First-principles data

Within DD-RSH-CAM, F-site Si in rhombohedral YOF (#166) (remark: this charge state isn't settled) is found to have a silicon displacement from the lattice site in the -5 charge state of 0.81 Å.